Simulation summary

r2SCAN run on zirconium disilicide (ZrSi2) in Cmcm, no. 63, cleavage on the (010) plane, C49, cell axes c < a < b, cleavage between planes separated by 1.53 Å, Si exposed on each surface finished: density of broken bonds = 44.4 per nm², longitudinal elastic stiffness along the plane's normal = 188 GPa
r2SCAN on r2SCAN+rVV10 geometries run on a-Si4O5N2, reaction Si-N + HBr → Si-Br + H-N of one molecule with one Si-N bond, one reaction site picked for a low-lying product, bond length 1.75 Å, first shell of the attacked Si: 2 O and 2 N, of the leaving N: 3 Si at 88° and 137° to the bond (remark: barely checked against measurements; a learned potential made the glass; probably about 0.2 eV too low, to judge by coupled cluster on molecules) finished: transition-state energy (relative to the free gas and the empty glass) = 0.93 eV, activation barrier (from the molecule's lowest state beside the bond) = 0.86 eV
RPBE run on Sn at the coincidence boundary between Ru (0001) and WC-prototype TaN (0001) terminated by N, 1 solute per 1.01 nm², 16:13 surface unit cell match, twist angle 13.9°, TaN strain 2.2% and 2.2% (remark: not checked against measurements; an idealized interface, with no sites tried inside the TaN) finished: segregation energy from a substitutional site in bulk Ru (negative if bound) (most stable site) = -0.43 eV
LAK on r2SCAN geometries run on non-crystalline Ga-Zn oxide of metal composition Ga:Zn = 1:5, O atom (neighbours Zn at 1.94 Å (which has 4 O), Zn at 1.95 Å (3 O), Zn at 2.00 Å (4 O), Zn at 2.09 Å (5 O); 3.69 Å from the defect) at an O vacancy holding one H (charge 0; as H on metal; the missing O was bonded to 5 Zn; nearest metals Zn at 2.0 Å, Zn at 2.2 Å, Zn at 2.2 Å, Zn at 2.4 Å and Zn at 2.5 Å) (remark: not checked against measurements; a learned potential made the glass; it may ionize in a larger cell; this form is never the stable one in HSE06) finished: isotropic ¹⁷O hyperfine coupling = -69.1 MHz, principal ¹⁷O hyperfine value (smallest in size) = -59.8 MHz, principal ¹⁷O hyperfine value (middle in size) = -59.9 MHz, principal ¹⁷O hyperfine value (largest in size) = -87.8 MHz
rev-vdW-DF2 run on clean monoclinic ZrO2(001), ordered monolayer of the sulfonic acid C18H38O3S (R-SO3H → RSO3* + H*, R = octadecyl, H* on a surface anion) (remark: this kind of calculation missed its lab check; at one density or more, includes a rearrangement of the surface) finished: packing density with the lowest energy per molecule (out of 2.48 and 3.73) = 3.73 molecules/nm²
HSE06 ΔSCF run on Si4O5N2/Si(001) stack, N atom (bonded to 3 Si at 1.70 to 1.72 Å; 4.7 Å from the defect's centre; 3.7 Å into the amorphous Si4O5N2 from the other interface) at interstitial H (charge -1; 4.2 Å into the amorphous Si4O5N2 from the interface) in a stack (remark: atoms' shifts narrowly missed their lab check; one small model of the interface) finished: core-level N 1s binding-energy shift (relative to the mean line inside the amorphous Si4O5N2 without the defect) = -0.32 eV
r2SCAN+rVV10 run on Ru(EtCp)2 adsorbed on GaN(0001), with OH on three in four of the top Ga atoms and H2O on the rest, molecularly adsorbed at 0.95 per nm² (remark: the slab has an unscreened polarization field; the surface is metastable, as it has a lower form) finished: deformation energy of the surface = 0.07 eV, deformation energy of the adsorbate = 0.02 eV, interaction energy of the deformed adsorbate and surface = -0.89 eV, nonlocal dispersion term of the adsorption energy = -0.61 eV
r2SCAN on r2SCAN+rVV10 geometries run on α-cristobalite SiO2(101) with 4.9 single silanols per nm², Zn atom (in C6H18SbSi2Zn; bonded to Sb, and to O of the surface) of the adsorbed product of the step O-ZnCl* + Sb(SiMe3)3 → O-Zn(Sb(SiMe3)2)* + SiMe3Cl (earlier: ZnCl2 binds at O-H and loses Cl as HCl), coverage 0.61 per nm² (remark: the product may have lower forms) finished: Bader charge of Zn (ground state) = 0.80 e
r2SCAN+rVV10 run on La/P co-doped tetragonal HfO2 (P42/nmc) with 3.12% La and 3.12% P on the cation sites, relaxed lattice parameters and positions (zero stress), one Hf30LaPO64 SQS, no configurational averaging (remark: the tetragonal cell is distorted, and is tetragonal only on average) finished: effective coordination number of La = 7.8, mean bond length of La = 2.411 Å, effective coordination number of Hf = 6.5, mean bond length of Hf = 2.128 Å, effective coordination number of P = 4.0, mean bond length of P = 1.559 Å
r2SCAN+rVV10 run on hydrogenated amorphous silicon carbide (SiC:H) with 42% H (modelled as Si40C44H60), reaction Si-Si + HBr → Si-Br + H-Si of one molecule with one Si-Si bond, at one 2.39 Å bond picked for a low transition state, for a low product and as typical, with the attacked Si bonded to 2 C and 2 Si, and the leaving Si to 1 H, 2 C and 1 Si at angles of 98°, 116° and 116° to the bond, with the molecule beside it, before it reacts (remark: the glass is a bond-switching model) finished: Bader charge of the attacked Si = 1.58 e, Bader charge of the leaving Si = 1.99 e, Bader charge of the molecule's Br = -0.29 e, Bader charge of the transferred H = 0.22 e
r2SCAN+rVV10 run on single F adatom on bare W-terminated WC(0001) (remark: this method missed its lab check on barriers) finished: hopping diffusion barrier in the easiest direction = 0.631 eV
r2SCAN run on RuO2 in P42/mnm, interstitial P, most stable site, P next to 3 O, host Ru displaced off the lattice sites (remark: run without spin, though r2SCAN would give the crystal moments) finished: vibrational energy ħω of P in the fixed host (lowest of three modes) = 70 meV, vibrational energy ħω of P in the fixed host (middle of three modes) = 81 meV, vibrational energy ħω of P in the fixed host (highest of three modes) = 84 meV
HSE06 run on monoclinic hafnium oxide in P21/c, no. 14, defect pair of a N-on-O substitution and a N-on-O substitution (N_O–N_O), at O sites with 3 Hf neighbors (average 2.08 Å) and 3 Hf neighbors (average 2.08 Å), spin moment 1 μB in the +1 charge state and 0 μB in the 0 charge state (remark: it has rearranged away from the named sites; one charge is never the lowest (negative U)) finished: transition level above valence band (+1/0) = 2.97 eV, transition level below conduction band (+1/0) = 2.75 eV
binary-encounter-Bethe (BEB) theory on Hartree-Fock orbitals with an ωB97M-V threshold run on gaseous In(CH2Ph)Cl2, name: (benzyl)dichloroindium (remark: this method missed its lab check) finished: peak total electron-impact ionization cross section = 24.1 Å²
RPBE//r2SCAN+rVV10 run on CoSi2(111) with Si–Co–Si trilayer termination and 0.9 O atoms nm⁻² adsorbed on the initially clean surface, reaction H2O(g) → O(surface) + H2(g), 1.10 nm² surface cell (remark: not checked against measurements) finished: mean reaction energy (from zero up to this coverage) = 0.16 eV
r2SCAN-D4/SMD//B3LYP-D4 run on the aqueous cleavage of the Si-N bond of Si(NHSiH3)3-NH2 (a cluster model of silicon nitride) by NH2O⁻, 3 further explicit waters, etchant at 1 mol/L, associative path (remark: this method missed its lab check) finished: Gibbs energy of the third intermediate relative to the separated reactants (adduct, 25 °C) = 27.4 kJ/mol, Gibbs energy of the fourth transition state relative to the separated reactants (Si-N breaks, 25 °C) = 30.3 kJ/mol
binary-encounter-Bethe (BEB) theory on G0W0 levels//ωB97X-D3(BJ) run on gaseous BMe(OiPr), name: isopropoxo(methyl)boron (remark: not checked against measurements) finished: total electron-impact ionization cross section at 50 eV = 14.5 Å², total electron-impact ionization cross section at 70 eV = 15.5 Å², total electron-impact ionization cross section at 100 eV = 15.1 Å², total electron-impact ionization cross section at 200 eV = 12.0 Å², total electron-impact ionization cross section at 500 eV = 7.06 Å², total electron-impact ionization cross section at 1000 eV = 4.28 Å²
HSE06 on r2SCAN geometries run on selenium-doped R3m InGaZnO4 with a dopant concentration of 1.4×10²¹ cm⁻³ (11.1% of the gallium sites), Ga and Zn on separate crystal planes, periodically arranged neutral dopants, cell fixed to the undoped r2SCAN one, site point group m, spin-orbit interaction omitted (remark: not checked against measurements; another form is close in energy, and other methods may prefer it; one dopant per cell can't show mixed charge states) finished: number of free carriers per dopant in the host's bands = 0.00
PBE0-D3(BJ)//ωB97X-D3(BJ) run on gas-phase dissociation MnCp(C2Me2)(CO) → Mn(C2Me2)(CO) + Cp, C2Me2: 2-butyne (remark: not checked against measurements; a ground state's spin is unsure) finished: bond dissociation energy at 0 K = 3.16 eV
r2SCAN run on H interstitial near where HfO2 meets the (110) face of GaAs, 5.4 Å into the amorphous HfO2 from interface 1, the upper (110) face of GaAs against HfO2, bonded to 1 O at charge +1, bonded to 2 Hf at charge -1 (remark: one site in one model; one charge is only metastable; the same calculation in HSE06 missed its lab check) finished: transition level above valence band of GaAs (+1/-1) = -0.13 eV
transition-state theory on PBEsol with r2SCAN+rVV10's prefactor run on lone Ti atom adsorbed on Cu(100) with both in-plane lattice constants expanded by 1.5% (remark: not checked against measurements) finished: rate per path of hopping in the easiest direction (25 °C) = 940 s⁻¹, rate per path of hopping in the easiest direction (100 °C) = 78000 s⁻¹, rate per path of hopping in the easiest direction (250 °C) = 1.2e+07 s⁻¹, rate per path of hopping in the easiest direction (400 °C) = 2e+08 s⁻¹
DD-PBE0 on HSE06 geometries run on HfSiO4 in I41/amd, La on Hf's site next to a vacancy of O, charge +2, spin 1/2, about C1 symmetry, nucleus: Hf with 8 O at 2.04 to 2.29 Å, 2.1 Å from the atom with the most spin (remark: the defect's images may have set the spin's place) finished: net spin on the atom (in its Voronoi cell) = -0.013 electrons
harmonic transition-state theory on optB88-vdW//rev-vdW-DF2 run on HCOOH* → HCOO* + H* on Ru(0001) with 0.6 p-cymene molecules per nm² preadsorbed, 1.59 nm² cell, cymene: p-cymene (remark: the same calculation in rev-vdW-DF2 missed its lab check on clean surfaces' barriers; any barrier to entering the layer is left out) finished: log10 of the reaction probability per collision from the gas (300 °C, if the layer doesn't block it) = 0.0
r2SCAN run on zircon (ZrSiO4), Ti-on-Si substitution (Ti_Si) (remark: this charge state isn't settled) finished: distance from the Ti atom to its nearest neighbour, O (charge +2) = 1.78 Å, displacement of the Ti atom from the lattice site (charge +2) = 1.03 Å, distance from the Ti atom to its nearest neighbour, O (charge +1) = 1.76 Å, displacement of the Ti atom from the lattice site (charge +1) = 0.07 Å, distance from the Ti atom to its nearest neighbour, O (charge 0) = 1.79 Å, displacement of the Ti atom from the lattice site (charge 0) = 0.00 Å